amorphous In-Ga-Zn oxide (In:Ga:Zn = 3:2:1), In atom (bonded to 6 O; 2.96 Å from the defect) at interstitial H (charge -1; as a hydroxyl; nearest metals Zn at 2.2 Å, Zn at 2.4 Å, Zn at 2.5 Å, In at 3.0 Å and In at 3.1 Å) / r2SCAN meta-GGA (remark: such values missed their lab check, which had only other elements; a learned potential made the glass; the structure isn't a minimum in HSE06; it may ionize in a larger cell; metals trap two of the electrons, and in HSE06 such forms are almost never as stable as charge +1; the sign means little, as η is near 1) / C_Q(¹¹⁵In) 219 MHz / EFG asymmetry parameter η 0.90
amorphous In-Zn mixed oxide with a molar In-to-Zn ratio of 5:1, In atom (bonded to 6 O at 2.11 to 2.30 Å), pristine, quenched model 4 / HSE06 on r2SCAN geometries (remark: such values missed their lab check, which had only other elements; a learned potential made the glass) / C_Q(¹¹⁵In) 213 MHz
amorphous In-Ga mixed oxide with a molar In-to-Ga ratio of 3:1, In atom (bonded to 5 O at 2.09 to 2.19 Å), pristine, quenched model 7 / HSE06 on r2SCAN geometries (remark: such values missed their lab check, which had only other elements; a learned potential made the glass) / C_Q(¹¹⁵In) 207 MHz
amorphous In-Ga mixed oxide with a molar In-to-Ga ratio of 2:1, In atom (bonded to 5 O; to 6 O without the defect; 2.28 Å from the defect) at an O vacancy (charge +2; the missing O was bonded to 2 In and 1 Ga; nearest metals Ga at 2.1 Å, In at 2.3 Å, In at 2.4 Å, In at 3.4 Å and In at 3.6 Å) / r2SCAN meta-GGA (remark: such values missed their lab check, which had only other elements; a learned potential made the glass) / C_Q(¹¹⁵In) 111 MHz / EFG asymmetry parameter η 0.10
amorphous In-Zn mixed oxide with a molar In-to-Zn ratio of 2:1, In atom (bonded to 5 O and 1 H; to 5 O without the defect; 2.04 Å from the defect) at interstitial H (charge -1; as H on metal; nearest metals Zn at 1.7 Å, In at 2.0 Å, Zn at 2.5 Å, In at 3.1 Å and In at 3.3 Å) / LAK on r2SCAN geometries (remark: such values missed their lab check, which had only other elements; a learned potential made the glass; usually not the lowest form at this charge; includes a lasting rearrangement of the glass) / C_Q(¹¹⁵In) 145 MHz